LAK on r2SCAN geometries predicts that an O atom (bonded to 1 In and 3 Zn; 3.91 Å from the defect) at an O vacancy (charge 0; the missing O was bonded to 3 In and 1 Zn; nearest metals Zn at 1.6 Å, In at 2.1 Å, In at 2.3 Å, In at 2.8 Å and In at 2.9 Å) in amorphous phase of In-Ga-Zn-O with 5:1:6 cation stoichiometry (remark: such values missed their lab check; a learned potential made the glass) has a C_Q(¹⁷O) of -1.40 MHz. LAK on r2SCAN geometries predicts that an O atom (bonded to 3 Ga at 1.85 to 1.87 Å) in amorphous In-Ga oxide (In:Ga = 2:1) (defect-free, quenched sample 5) (remark: such values missed their lab check; a learned potential made the glass) has a C_Q(¹⁷O) of 4.79 MHz. HSE06 on r2SCAN geometries gives an O atom (bonded to 1 In, 1 Ga and 1 Zn; 3.38 Å from the defect) at an O vacancy holding one H (charge -1; as H on metal; the missing O was bonded to 2 In and 1 Ga; nearest metals In at 2.0 Å, Ga at 2.2 Å, In at 2.3 Å, In at 3.4 Å and Ga at 3.6 Å) in amorphous In-Ga-Zn oxide (In:Ga:Zn = 3:1:1) (remark: such values missed their lab check; a learned potential made the glass; metals trap two of the electrons, and in HSE06 such forms are almost never as stable as charge +1) a C_Q(¹⁷O) of 5.52 MHz. LAK on r2SCAN geometries gives an O atom (bonded to 3 In and 1 Zn; 3.15 Å from the defect) at interstitial H (charge -1; as H on metal; nearest metals In at 1.9 Å, In at 2.0 Å, Zn at 2.7 Å, In at 3.2 Å and In at 3.4 Å) in amorphous In-Zn-O with In:Zn = 5:1 (remark: such values missed their lab check; a learned potential made the glass; usually not the lowest form at this charge; the sign means little, as η is near 1) a C_Q(¹⁷O) of -1.72 MHz. LAK on r2SCAN geometries gives an O atom (bonded to 4 Zn; 2.26 Å from the defect) at interstitial H (charge +1; as a hydroxyl; nearest metals Zn at 2.2 Å, Zn at 2.4 Å, Zn at 2.4 Å, Zn at 2.5 Å and Zn at 3.2 Å) in amorphous phase of In-Ga-Zn-O with 2:1:3 cation stoichiometry (remark: such values missed their lab check; a learned potential made the glass; includes a lasting rearrangement of the glass) a C_Q(¹⁷O) of 3.00 MHz. HSE06 on r2SCAN geometries predicts that an O atom (bonded to 2 Ga and 1 Zn; 3.14 Å from the defect) at an O vacancy (charge +2; the missing O was bonded to 1 Ga and 3 Zn; nearest metals Ga at 2.0 Å, Zn at 2.1 Å, Zn at 2.6 Å, Zn at 2.7 Å and Ga at 3.2 Å) in amorphous Ga-Zn oxide (Ga:Zn = 1:5) (remark: such values missed their lab check; a learned potential made the glass) has a C_Q(¹⁷O) of 4.90 MHz. r2SCAN with semicore states predicts that an O atom (bonded to 4 In at 2.15 to 2.28 Å) in amorphous phase of In-Ga-Zn-O with 4:1:1 cation stoichiometry (defect-free, quenched sample 6) (remark: such values missed their lab check; a learned potential made the glass) has a C_Q(¹⁷O) of -4.33 MHz. HSE06 on r2SCAN geometries gives an O atom (bonded to 1 In, 1 Ga and 1 Zn; 3.72 Å from the defect) at an O vacancy holding two H (charge +2; as one H on metal and a hydroxyl; the missing O was bonded to 2 In and 1 Zn; nearest metals In at 1.8 Å, Zn at 2.5 Å, Zn at 2.7 Å, In at 2.8 Å and Zn at 3.2 Å) in amorphous phase of In-Ga-Zn-O with 2:1:2 cation stoichiometry (remark: such values missed their lab check; a learned potential made the glass; the structure isn't a minimum in HSE06; includes a lasting rearrangement of the glass) a C_Q(¹⁷O) of 5.91 MHz. LAK on r2SCAN geometries gives an O atom (bonded to 2 In and 2 Zn; 2.82 Å from the defect) at an O vacancy holding one H (charge -1; as H on metal; the missing O was bonded to 3 In; nearest metals In at 2.1 Å, In at 2.2 Å, In at 2.3 Å, Zn at 3.1 Å and Zn at 3.2 Å) in amorphous In-Zn oxide (In:Zn = 1:1) (remark: such values missed their lab check; a learned potential made the glass; it may ionize in a larger cell; metals trap two of the electrons, and in HSE06 such forms are almost never as stable as charge +1) a C_Q(¹⁷O) of 1.87 MHz. DFT-r2SCAN predicts that an O atom (bonded to 1 In and 2 Ga; 3.89 Å from the defect) at interstitial H (charge +1; as a hydroxyl; nearest metals Ga at 2.5 Å, In at 2.6 Å, In at 2.9 Å, Ga at 3.1 Å and Ga at 3.2 Å) in amorphous In-Ga oxide (In:Ga = 1:1) (remark: such values missed their lab check; a learned potential made the glass) has a C_Q(¹⁷O) of 4.60 MHz and an asymmetry parameter η of the electric field gradient tensor of 0.37. LAK on r2SCAN geometries gives an O atom (bonded to 3 Ga; 2.93 Å from the defect) at an O vacancy holding two H (charge 0; as two H on metals; the missing O was bonded to 3 Ga; nearest metals Ga at 1.9 Å, Ga at 2.2 Å, Ga at 2.6 Å, Ga at 2.7 Å and Ga at 2.9 Å) in amorphous form of Ga2O3 (remark: such values missed their lab check; a learned potential made the glass) a C_Q(¹⁷O) of 4.54 MHz. r2SCAN with semicore states predicts that an O atom (bonded to 1 In and 3 Zn at 1.95 to 2.08 Å) in amorphous phase of In-Ga-Zn-O with 1:1:4 cation stoichiometry (defect-free, quenched sample 5) (remark: such values missed their lab check; a learned potential made the glass) has a C_Q(¹⁷O) of -2.19 MHz. LAK on r2SCAN geometries gives an O atom (bonded to 3 In and 1 Zn at 2.04 to 2.30 Å) in amorphous In-Zn-O with In:Zn = 2:1 (defect-free, quenched sample 4) (remark: such values missed their lab check; a learned potential made the glass) a C_Q(¹⁷O) of 2.85 MHz. LAK on r2SCAN geometries gives an O atom (bonded to 2 In and 1 Ga; to 1 In, 1 Ga and 1 Zn without the defect; 3.98 Å from the defect) at an O vacancy (charge +2; the missing O was bonded to 2 In and 2 Zn; nearest metals Zn at 2.3 Å, In at 2.3 Å, In at 2.4 Å, Zn at 2.9 Å and Zn at 3.2 Å) in amorphous phase of In-Ga-Zn-O with 1:1:2 cation stoichiometry (remark: such values missed their lab check; a learned potential made the glass; includes a lasting rearrangement of the glass; the sign means little, as η is near 1) a C_Q(¹⁷O) of -3.94 MHz. HSE06 on r2SCAN geometries predicts that an O atom (bonded to 2 Ga and 1 Zn; 2.66 Å from the defect) at an O vacancy holding two H (charge +2; as one H on metal and a hydroxyl; the missing O was bonded to 2 Ga and 1 Zn; nearest metals Ga at 1.7 Å, Ga at 1.9 Å, Zn at 2.3 Å, Zn at 2.7 Å and Ga at 3.4 Å) in amorphous Ga-Zn-O with Ga:Zn = 1:1 (remark: such values missed their lab check; a learned potential made the glass) has a C_Q(¹⁷O) of 4.69 MHz. LAK on r2SCAN geometries gives an O atom (bonded to 2 In and 2 Zn at 1.98 to 2.22 Å) in amorphous In-Zn oxide (In:Zn = 1:2) (defect-free, quenched sample 6) (remark: such values missed their lab check; a learned potential made the glass; the sign means little, as η is near 1) a C_Q(¹⁷O) of -2.31 MHz. LAK on r2SCAN geometries predicts that an O atom (bonded to 3 Ga at 1.88 to 1.92 Å) in amorphous Ga-Zn-O with Ga:Zn = 2:1 (defect-free, quenched sample 6) (remark: such values missed their lab check; a learned potential made the glass) has a C_Q(¹⁷O) of 5.64 MHz. DFT-r2SCAN predicts that an O atom (of a hydroxyl; neighbours In at 2.19 Å (which has 6 O), In at 2.32 Å (5 O), In at 2.41 Å (6 O); H at 0.985 Å; 0.98 Å from the defect) at two interstitial H from a split H2 (charge 0; as one H on metal and a hydroxyl; the metals nearest to either H are Zn at 1.7 Å, Zn at 2.0 Å, In at 2.5 Å, In at 2.6 Å and In at 2.6 Å) in amorphous In-Ga-Zn oxide (In:Ga:Zn = 5:1:3) (remark: such values missed their lab check; a learned potential made the glass) has a C_Q(¹⁷O) of -4.88 MHz and an asymmetry parameter η of the electric field gradient tensor of 0.38. r2SCAN with semicore states predicts that an O atom (bonded to 1 Ga and 2 Zn at 1.86 to 1.95 Å) in amorphous Ga-Zn-O with Ga:Zn = 1:2 (defect-free, quenched sample 4) (remark: such values missed their lab check; a learned potential made the glass) has a C_Q(¹⁷O) of 4.32 MHz. HSE06 on r2SCAN geometries gives an O atom (neighbours Ga at 1.81 Å (which has 4 O), Zn at 1.88 Å (4 O), In at 2.10 Å (5 O); 3.72 Å from the defect) at an O vacancy with one H 3.6 Å away (charge -1; as H on metal; the missing O was bonded to 2 In and 1 Zn; the metals nearest to the vacant site are Zn at 1.4 Å, Ga at 1.5 Å, In at 2.4 Å, Zn at 2.9 Å and Zn at 3.5 Å) in a-InGaZnO4 model prepared by cooling at 3 K/ps (remark: such values missed their lab check; a learned potential made the glass; metals trap two of the electrons, and in HSE06 such forms are almost never as stable as charge +1) a C_Q(¹⁷O) of 5.69 MHz and an asymmetry parameter η of the electric field gradient tensor of 0.39. LAK on r2SCAN geometries predicts that an O atom (of a hydroxyl; neighbours Zn at 1.99 Å (which has 4 O), In at 2.24 Å (4 O), In at 2.44 Å (6 O); H at 0.973 Å; 0.97 Å from the defect) at interstitial H (charge -1; as a hydroxyl; nearest metals Zn at 2.4 Å, In at 2.7 Å, In at 2.8 Å, In at 2.8 Å and Ga at 3.4 Å) in amorphous phase of In-Ga-Zn-O with 4:2:3 cation stoichiometry (remark: such values missed their lab check; a learned potential made the glass; it may ionize in a larger cell; metals trap two of the electrons, and in HSE06 such forms are almost never as stable as charge +1; includes a lasting rearrangement of the glass) has a C_Q(¹⁷O) of -6.56 MHz and an asymmetry parameter η of the electric field gradient tensor of 0.37. LAK on r2SCAN geometries gives an O atom (bonded to 3 In at 2.05 to 2.12 Å) in amorphous In-Ga-Zn oxide (In:Ga:Zn = 10:1:1) (defect-free, quenched sample 7) (remark: such values missed their lab check; a learned potential made the glass) a C_Q(¹⁷O) of -4.67 MHz. r2SCAN with semicore states predicts that an O atom (bonded to 2 In and 1 Ga at 1.82 to 2.17 Å) in amorphous In-Ga-O with In:Ga = 1:2 (defect-free, quenched sample 3) (remark: such values missed their lab check; a learned potential made the glass) has a C_Q(¹⁷O) of 4.36 MHz. LAK on r2SCAN geometries gives an O atom (bonded to 3 Ga; 2.86 Å from the defect) at interstitial H (charge -1; as H on metal; nearest metals Ga at 1.6 Å, Zn at 1.8 Å, Ga at 2.8 Å, Ga at 2.9 Å and Ga at 3.0 Å) in amorphous In-Ga-Zn oxide (In:Ga:Zn = 1:4:1) (remark: such values missed their lab check; a learned potential made the glass; usually not the lowest form at this charge) a C_Q(¹⁷O) of 5.34 MHz. DFT-r2SCAN gives an O atom (bonded to 3 Ga; 3.32 Å from the defect) at interstitial H (charge -1; as a hydroxyl; nearest metals Ga at 2.2 Å, Zn at 2.5 Å, Ga at 2.5 Å, Ga at 2.7 Å and Ga at 3.1 Å) in amorphous Ga-Zn-O with Ga:Zn = 5:1 (remark: such values missed their lab check; a learned potential made the glass; metals trap two of the electrons; includes a lasting rearrangement of the glass) a C_Q(¹⁷O) of 5.66 MHz and an asymmetry parameter η of the electric field gradient tensor of 0.33. DFT-r2SCAN gives an O atom (bonded to 3 Ga; 3.66 Å from the defect) at interstitial H (charge -1; as H on metal; nearest metals Ga at 1.6 Å, In at 2.1 Å, Ga at 3.0 Å, Ga at 3.0 Å and Ga at 3.3 Å) in amorphous In-Ga-O with In:Ga = 1:5 (remark: such values missed their lab check; a learned potential made the glass; usually not the lowest form at this charge; the sign means little, as η is near 1) a C_Q(¹⁷O) of 2.64 MHz and an asymmetry parameter η of the electric field gradient tensor of 0.91. HSE06 on r2SCAN geometries predicts that an O atom (bonded to 1 In and 3 Zn; 3.64 Å from the defect) at an O vacancy (charge +2; the missing O was bonded to 1 In and 3 Zn; nearest metals Zn at 2.1 Å, Zn at 2.1 Å, In at 2.5 Å, Zn at 2.8 Å and In at 3.3 Å) in amorphous In-Zn-O with In:Zn = 1:3 (remark: such values missed their lab check; a learned potential made the glass) has a C_Q(¹⁷O) of -2.83 MHz. LAK on r2SCAN geometries predicts that an O atom (bonded to 2 In and 2 Zn at 2.03 to 2.12 Å) in amorphous phase of In-Ga-Zn-O with 1:3:6 cation stoichiometry (defect-free, quenched sample 6) (remark: such values missed their lab check; a learned potential made the glass) has a C_Q(¹⁷O) of 2.54 MHz. DFT-r2SCAN predicts that an O atom (bonded to 2 In and 1 Ga; 2.58 Å from the defect) at interstitial H (charge -1; as H on metal; nearest metals Ga at 1.6 Å, Ga at 1.8 Å, Ga at 2.8 Å, In at 3.0 Å and Ga at 3.2 Å) in amorphous phase of In-Ga-Zn-O with 1:2:1 cation stoichiometry (remark: such values missed their lab check; a learned potential made the glass; usually not the lowest form at this charge) has a C_Q(¹⁷O) of 4.83 MHz and an asymmetry parameter η of the electric field gradient tensor of 0.55. LAK on r2SCAN geometries predicts that an O atom (bonded to 3 In at 2.03 to 2.15 Å) (the lower in coupling of 2 such) in amorphous form of In2O3 (defect-free, quenched sample 7) (remark: such values missed their lab check; a learned potential made the glass) has a C_Q(¹⁷O) of 3.04 MHz.